The point defect Co_Ni (site 3 of 3) in Sc₃Ni₇B₂ [C2/m, #12] (1/21 substitution) was studied in PBEsol, where its density of states within about 0.4 eV of the Fermi energy equals 0.572 states/eV per atom.

Within BEEF-vdW, Ti₂PtAl₃ [P6₃/mmc, #194] is found to have a density of states within about 0.4 eV of the Fermi energy of 0.891 states/eV per atom, a spin polarization near EF of -7.70 % and a largest local spin magnetic moment μ_spin of 0.409 μB.

Hf15Te11Br [Cm] was studied in HSE06, where its density of states within about 0.4 eV of the Fermi energy equals 0.442 states/eV per atom.

Within PBEsol, the point defect Zn_Ga in CrCo₂Ga [Fm-3m, #225] (1/8 substitution) is found to have a density of states within about 0.4 eV of the Fermi energy of 0.999 states/eV per atom, a spin polarization near EF of 81.10 %, a total spin magnetic moment of the cell of 23.14 μB and a largest local spin magnetic moment μ_spin of 1.434 μB.

Within PBEsol, the neutral point defect Hf_Au in HfNbAu [P4/nmm, #129] (24-site supercell) is found to have a density of states within about 0.4 eV of the Fermi energy of 0.828 states/eV per atom.

titanium(IV) selenide [P6₃/mmc, #194] was studied in r2SCAN+rVV10, where its density of states within about 0.4 eV of the Fermi energy equals 0.443 states/eV per atom.

Within HSEsol, the point defect Ge_Mo in A15 Mo₃Al [Pm-3n, #223] (1/24 substitution) is found to have a density of states within about 0.4 eV of the Fermi energy of 0.361 states/eV per atom.

The point defect Ag_Ti in h-TiAl₂ (x_Ag = 8.33%) was studied in r2SCAN, where its density of states within about 0.4 eV of the Fermi energy equals 0.451 states/eV per atom.

Within SG4, Ba₂Pd₄SbBi₃ [C222, #21] is found to have a density of states within about 0.4 eV of the Fermi energy of 0.536 states/eV per atom.

TiMo3Se5Te3 [P1] was studied in vdW-DF-cx, where its density of states within about 0.4 eV of the Fermi energy equals 0.388 states/eV per atom.

The neutral point defect v_In (site 4 of 5) in In₅AlN₂As₄ [P3m1, #156] (36-site supercell) was studied in LDA, where its density of states within about 0.4 eV of the Fermi energy equals 0.233 states/eV per atom.

Ca substituting for Ba in tetragonal BaFe2As2 [I4/mmm] (1 in 5) was studied in SCAN, where its density of states within about 0.4 eV of the Fermi energy equals 0.752 states/eV per atom.

LaYAgAl [F-43m, #216] was studied in HSE06, where its density of states within about 0.4 eV of the Fermi energy equals 0.602 states/eV per atom.

Within MS-PBEl, CaMg5Y4 [P4/mmm] is found to have a density of states within about 0.4 eV of the Fermi energy of 0.934 states/eV per atom.

Within r2SCAN+rVV10, the point defect In_Ag in LaPt₄Ag [F-43m, #216] (1/8 substitution) is found to have a density of states within about 0.4 eV of the Fermi energy of 0.516 states/eV per atom.

Within vdW-DF-cx, the neutral point defect v_Au (next to 6 Ba and 1 Pd) in Ba₆PdAu₂Ag [R3, #146] (30-site supercell) is found to have a density of states within about 0.4 eV of the Fermi energy of 0.596 states/eV per atom.